Calculated properties

DD-PBE0 on HSE06 geometries predicts that a Nb dopant on a Hf site paired with an In dopant on a Hf site in monoclinic hafnium dioxide in P2_1/c (charge +1, spin 1/2, about C1 symmetry, nucleus: O with 3 Hf at 2.04 to 2.15 Å, 2.73 Å from the atom with the most spin) has a ¹⁷O Fermi contact term of -9.48 MHz, an anisotropic ¹⁷O hyperfine coupling constant b (A∥ = a + 2b) of -10.9 MHz, a nuclear quadrupole coupling constant of ¹⁷O of -1.42 MHz and a ∫(ρ↑ − ρ↓) dV over the atom's Voronoi cell of 0.063 electrons.
hybrid DFT (HSE06) gives an Os dopant on a Sn site in rutile stannic oxide (charge +1, spin 3/2, about D2h symmetry, nucleus: O with 1 Os at 1.96 Å and 2 Sn at 2.11 to 2.13 Å, 1.96 Å from the atom with the most spin, mean of 4 alike) a ¹⁷O Fermi contact term of -2.94 MHz, an anisotropic ¹⁷O hyperfine coupling constant b (A∥ = a + 2b) of -4.62 MHz, a nuclear quadrupole coupling constant of ¹⁷O of 6.14 MHz, an EFG asymmetry parameter η of 0.38, a ∫(ρ↑ − ρ↓) dV over the atom's Voronoi cell of 0.129 electrons and a site-projected net spin of s character (PAW sphere) of 0.001 electrons.
hybrid DFT (HSE06) predicts that a Pd dopant on a Ti site in rutile titania in P4_2/mnm (charge +2, spin 1, about Cs symmetry, nucleus: O with 3 Ti at 1.93 to 2.10 Å, 2.69 Å from the atom with the most spin) (remark: a lower, rearranged state exists) has a ¹⁷O Fermi contact term of -6.69 MHz, an anisotropic ¹⁷O hyperfine coupling constant b (A∥ = a + 2b) of 3.27 MHz, a nuclear quadrupole coupling constant of ¹⁷O of -1.89 MHz, an EFG asymmetry parameter η of 0.84, a ∫(ρ↑ − ρ↓) dV over the atom's Voronoi cell of 0.071 electrons and a site-projected net spin of s character (PAW sphere) of 0.002 electrons.
DD-PBE0 on HSE06 geometries predicts that a Ti dopant on a Hf site paired with a P dopant on a Si site in zircon-type hafnium orthosilicate (charge 0, spin 1/2, about C2v symmetry, nucleus: O with 1 Si at 1.63 Å, 1 Ti at 2.10 Å and 1 Hf at 2.25 Å, 2.1 Å from the atom with the most spin, mean of 2 alike) has a ¹⁷O Fermi contact term of 4.82 MHz, an anisotropic ¹⁷O hyperfine coupling constant b (A∥ = a + 2b) of -0.18 MHz, a nuclear quadrupole coupling constant of ¹⁷O of -3.23 MHz and a ∫(ρ↑ − ρ↓) dV over the atom's Voronoi cell of -0.002 electrons.
r2SCAN on HSE06 geometries gives a Zr dopant on a Ga site paired with a Zn dopant on a Ga site in monoclinic gallia (charge +1, spin 1/2, on the Ga site with 4 O at a mean 1.84 Å and the Ga site with 6 O at a mean 2.00 Å, about C1 symmetry, nucleus: O with 2 Ga at 1.90 to 2.02 Å and 1 Zn at 1.98 Å, with the most spin) (remark: in a test radical the isotropic part was over 25% off the all-electron value) a ¹⁷O Fermi contact term of -98.0 MHz and an anisotropic ¹⁷O hyperfine coupling constant b (A∥ = a + 2b) of -95.3 MHz.
r2SCAN on HSE06 geometries gives a vanadium dopant on an Al site in corundum (aluminium oxide) (charge +1, spin 1/2, about C1 symmetry, nucleus: O with 3 Al at 1.87 to 2.00 Å and 1 V at 2.00 Å, 2.0 Å from the atom with the most spin) (remark: in a test radical the isotropic part was over 25% off the all-electron value) a ¹⁷O Fermi contact term of -2.75 MHz and an anisotropic ¹⁷O hyperfine coupling constant b (A∥ = a + 2b) of -3.14 MHz.
r2SCAN on HSE06 geometries gives an oxygen divacancy in zircon-type ZrSiO4 (charge -1, spin 1/2, about C2 symmetry, nucleus: O with 1 Si at 1.68 Å and 2 Zr at 2.16 to 2.21 Å, 4.41 Å from the atom with the most spin, mean of 2 alike) (remark: this charge is never the stable one; in a test radical the isotropic part was over 25% off the all-electron value) a ¹⁷O Fermi contact term of 2.54 MHz and an anisotropic ¹⁷O hyperfine coupling constant b (A∥ = a + 2b) of 0.35 MHz.
hybrid DFT (HSE06) gives a S dopant on an O site paired with a Hf dopant on a Si site in low quartz (silicon dioxide) (charge +1, spin 1/2, about C1 symmetry, nucleus: O with 2 Si at 1.60 to 1.62 Å, 3.05 Å from the atom with the most spin, the lower in isotropic coupling's size of 2 such) a ¹⁷O Fermi contact term of -2.21 MHz, an anisotropic ¹⁷O hyperfine coupling constant b (A∥ = a + 2b) of -4.09 MHz, a nuclear quadrupole coupling constant of ¹⁷O of -5.32 MHz, an EFG asymmetry parameter η of 0.30, a ∫(ρ↑ − ρ↓) dV over the atom's Voronoi cell of 0.023 electrons and a N_p↑ − N_p↓ in the atom's PAW sphere of 0.019 electrons.